Simulation summary

When Lu5Ge3 (P63/mcm) (structure optimized with r2SCAN) is calculated with r2SCAN + spin-orbit coupling, the ρ₀λ product along a (constant mean free path approximation) is 45.7 ×10⁻¹⁶ Ω m², the ρ₀λ product along c (constant mean free path approximation) is 30.7 ×10⁻¹⁶ Ω m² and the ρ_0λ from the directionally averaged conductivity in the constant-mean-free-path approximation is 39.3 ×10⁻¹⁶ Ω m².
We ran LAK with a full core hole on r2SCAN geometries on an O atom (neighbours Ga at 1.82 Å (which has 4 O), Ga at 1.89 Å (4 O), Ga at 2.11 Å (5 O); 2.31 Å from the defect) at an O vacancy (charge +2; the missing O was bonded to 4 Ga; nearest metals Ga at 2.1 Å, Ga at 2.2 Å, Ga at 2.3 Å, Ga at 2.4 Å and Ga at 3.3 Å) in amorphous Ga2O3 (1 eV broadening, energy scale calibrated to ZnO's measured peak) (remark: such values missed their lab check; a learned potential made the glass) and found that its oxygen K-edge photoabsorption onset (defined by σ reaching 0.25 Mb) is 532.53 eV, its center of gravity of the O K-edge absorption from 528 to 548 eV is 538.42 eV, its position of the 1st of 3 absorption peaks at the O K edge is 534.3 eV, its position of the 2nd of 3 oxygen K-edge absorption peaks is 538.5 eV and its energy of the 3rd of 3 peaks in the O K-edge XAS spectrum is 545.2 eV.
We ran HSE06 on a substitutional S impurity (S_Si) in diamond cubic Si (Fd-3m) (charge +1, spin 1/2, about C3v symmetry, nucleus: Si with 4 Si at 2.35 to 2.37 Å, 2.35 Å from the atom with the most spin, mean of 9 alike) (remark: the isotropic part lacks core polarization) and found that its isotropic HFCC of ²⁹Si is 5.60 MHz and its silicon-29 dipolar hyperfine coupling constant (A∥ − A_iso)/2 is 0.16 MHz.
We ran HSE06 on r2SCAN+rVV10 geometries on layered hexagonal Al0.67Sc0.33N, held flat, with Ti substituted on 6.25% of cation sites and 2.08% of cation sites left vacant for charge compensation (cell and ions relaxed to zero stress, single Al28Sc16Ti3N48 SQS cell) (remark: not checked against measurements) and found that its valence-band-edge shift from the wurtzite phase, referenced to the anions is 0.63 eV and its CBO with respect to the wurtzite phase (anion-aligned, positive if higher than in wurtzite) is -0.53 eV.
When an Ir-for-Hf substitution (Ir_Hf) in monoclinic HfO2 (P21/c) (spin-polarized, total moment 3 μB at charge state +2 and 2 μB at charge state +1, not the lowest-energy structure but a metastable one at charge state +1) is calculated with DD-r2SCAN (remark: the spin is unsure; the host also self-traps holes; such values missed their lab check), the vertical transition energy for radiative hole capture, initial charge state +1 is 0.44 eV and the vertical photoionisation energy for hole release from charge state +2 is 2.15 eV.
We ran CCSD(T)//ωB97X-D3(BJ) on the fragmentation of an isolated IrCl(OH) molecule into IrCl⁻ and OH upon electron attachment (remark: not checked against measurements; a ground state's spin is unsure) and found that its 0 K thermochemical limit for the reaction is 1.87 eV.
When amorphous In-Sc oxide (In:Sc = 5:1) is calculated with r²SCAN (remark: a learned potential made the glass; not checked against measurements), the share of linked metal-oxygen polyhedra that share a corner is 65 %, the share of linked metal-oxygen polyhedra that share an edge is 34 % and the share of linked metal-oxygen polyhedra that share a face is 1 %.
When the gas-phase reaction InMe2(OMe) → InHMe2 + HCHO is calculated with PBE0-D3(BJ) (remark: not checked against measurements; the saddle lies below the separated products), the enthalpy of activation at 298 K (one step) is 122.3 kJ/mol and the single-step entropy of activation, ΔS‡, at 298 K and 1 bar is -11 J/(mol K).
We ran ωB97M-V//ωB97X-D3(BJ) on the unimolecular decomposition of isolated SnI3⁺ to I and a rearranged SnI2⁺ ion (remark: not checked against measurements) and found that its ΔE_diss(0 K) is 1.96 eV.
We ran RPBE ΔSCF on r2SCAN+rVV10 geometries on an O atom (bonded to C and Pd; one of 4 alike) of gaseous bis(hexafluoroacetylacetonato)palladium (Pd(hfac)2) (free molecule) (remark: its lab check passed, but lacked some of these elements) and found that its vacuum-referenced O 1s core-level binding energy calibrated against one experimental peak is 538.73 eV and its O 1s binding energy shift relative to O bonded to 2 H in gas-phase H2O is -1.17 eV.
We ran HSE06 on a +2 charged peroxide defect (self-trapped holes) in melt-quenched amorphous InGaZnO4 (3 K/ps) (on atoms within a few Å of an O site at the VBM, initially bonded to Ga (1.80 Å), Zn (1.91 Å) and Zn (1.98 Å)) (remark: a learned potential made the glass; not checked against measurements, and a related check on crystals missed; one site in one model) and found that its (2+/0) thermodynamic transition level below the conduction band edge is 1.87 eV and its (2+/0) thermodynamic transition level above the valence band edge is 0.77 eV.
When the Ti–Ba pair (neutral atoms, isolated) (for the lowest-energy unrestricted determinant found) is calculated with scalar-relativistic Hartree-Fock (remark: unlike r2SCAN's), the twice the total spin projection (2S_z) at 1.2 Å is 6, the twice the total spin projection (2S_z) at 1.3 Å is 6, the twice the total spin projection (2S_z) at 1.4 Å is 6 and the twice the total spin projection (2S_z) at 2.6 Å is 6.
When the reaction RuO2* → RuO* + O* on Ru(0001) precovered with 5.9 I per nm² (1.02 nm² cell) is calculated with rev-vdW-DF2 (remark: the barrier may be too high, as the path starts above the reactants' lowest state), the Ru-O bond length in the transition state (breaking bond) is 2.24 Å, the modulus of the imaginary harmonic frequency of the transition structure on a rigid slab is 70 cm⁻¹, the net Bader charge of the adsorbate at the transition state is -1.17 e and the ZPE difference between transition state and initial state is -0.03 eV.
We ran HSE06 on an Y-for-Si substitution (Y_Si) in α-quartz SiO2 (P3221) (charge +1, spin 1, about C1 symmetry, nucleus: O with 1 Si at 1.67 Å and 1 Y at 2.38 Å, 2.84 Å from the atom with the most spin) (remark: a lower, rearranged state exists) and found that its principal component of A(¹⁷O) with the smallest absolute value is 40.2 MHz, its ¹⁷O principal hyperfine coupling constant (middle by magnitude) is 40.7 MHz, its ¹⁷O HFC principal value A_ii (greatest in magnitude) is -155 MHz and its core contribution to the ¹⁷O Fermi contact term is 54.4 MHz.
When the gas-phase dissociative electron attachment e⁻ + Ru(EtCp)Me(CO) → Ru(EtCp)Me⁻ + CO is calculated with ωB97M-V//ωB97X-D3(BJ) (remark: not checked against measurements; far from the other functionals; a ground state's spin is unsure), the 0 K thermochemical limit for the reaction is 1.39 eV.
We ran LAK + Boltzmann transport with a constant mean free path on Mg3Pt2Al (Fd-3m) (structure optimized with r2SCAN) (remark: not checked against measurements) and found that its transverse orbital magnetoresistance Δρ/ρ at Bλ = 100 T nm (averaged over three axes) is 5.6 %, its transverse orbital magnetoresistance Δρ/ρ at Bλ = 1000 T nm (averaged over three axes) is 87 %, its longitudinal orbital magnetoresistance Δρ/ρ at Bℓ = 100 T nm, averaged over three axes is 2.3 % and its longitudinal orbital magnetoresistance Δρ/ρ at Bℓ = 1000 T nm, averaged over three axes is 24 %.
We ran ωB97M-V//ωB97X-D3(BJ) on the gas-phase dissociation GeBr3I⁺ → GeBr3⁺ + I (remark: not checked against measurements) and found that its ΔE_diss(0 K) is 0.72 eV.
We ran r2SCAN + Boltzmann transport with a constant relaxation time on ThCr2Si2-type BaRh2As2 (structure optimized with r2SCAN) (remark: this method missed its lab check on Hall coefficients for a constant mean free path; the mean Hall coefficient's sign depends on the scattering that is assumed) and found that its normal Hall coefficient at 295 K (low field along a, negative for n-type conduction) is 0.042 ×10⁻¹⁰ m³/C, its low-field ordinary Hall coeff. (295 K, B ∥ c, n-type negative) is 0.541 ×10⁻¹⁰ m³/C and its ordinary R_H at 295 K (low-field limit, directional average, negative if electron-like) is 0.209 ×10⁻¹⁰ m³/C.
When a Cl-for-O substitution (Cl_O) in rutile GeO2 (P42/mnm) (q = +1, w/o free-carrier scattering, directional avg.) is calculated with HSE06 (partly with r2SCAN force constants) + T-matrix and Boltzmann transport (remark: the same calculation in r2SCAN missed its lab check on dopants that give free carriers; the defect's scattering is probably a little low; rough, as an atom is too loosely held to be harmonic), the lattice thermal conductivity at room temperature for a defect concentration of 1 × 10¹⁷ cm⁻³ is 52.4 W/(m K), the phonon heat conductivity for 1 × 10¹⁸ defects per cubic centimetre at room temperature is 52.1 W/(m K), the phonon thermal conductivity at room temperature and a defect density of 1 × 10¹⁹ cm⁻³ is 50.4 W/(m K), the lattice contribution to the thermal conductivity at room temperature with 1 × 10²⁰ defects per cm³ is 42.3 W/(m K) and the phonon thermal conductivity at room temperature and a defect density of 1 × 10²¹ cm⁻³ is 22.6 W/(m K).
When SiH3N(C(CH3)(NCH3))(CH3)* → Me-amd* + SiH3* on Si-terminated RhSi(011) (MnP-type, b < a < c) (Me-amd: N,N'-dimethylacetamidinate) is calculated with harmonic transition-state theory on r2SCAN+rVV10//rev-vdW-DF2 (remark: the same calculation in rev-vdW-DF2 missed its lab check on barriers; a lower path, on which other bonds change too, may exist; it probably has a faster way to split; only an estimate, as no saddle converged), the lg(k_fwd/s⁻¹) at 200 °C is 6.7, the lg(k_fwd/s⁻¹) at 300 °C is 7.7, the lg(k_fwd/s⁻¹) at 400 °C is 8.5, the log10 k_b (s⁻¹ per site, unit coverages) at 300 °C is -2.6 and the log10 of the reactive sticking coefficient at 300 °C is 0.0.
When CH3I* → CH3* + I* on Al/Rh-terminated RhAl(110) is calculated with RPBE//rev-vdW-DF2 (remark: not checked against measurements), the reaction energy E_rxn, non-interacting separate adsorbates is -0.94 eV.
We ran HSE06 on free-standing monolayer SnS (puckered) (remark: such values missed their lab check) and found that its valence-band-maximum energy with respect to the vacuum level is -5.21 eV.
When SF6 on clean NiAl(110) (coverage 1.08 per nm², reacted: split into SF3 (on Ni) and 3 × F (on Al), 3 S-F bonds opened) is calculated with vdW-DF2 (remark: the same calculation in r2SCAN+rVV10 missed its lab check; other products may be lower), the energy of reactive adsorption from the gas phase, negative for exothermic adsorption is -5.74 eV.
We ran PBE0-D3(BJ) on the gas-phase reaction TiCp(NMe2)3 + H2 → TiH(NMe2)3 + CpH (remark: not checked against measurements) and found that its ΔrH(298 K) is 136.6 kJ/mol and its ΔS of reaction at T = 298 K and p = 1 bar is 69 J/(mol K).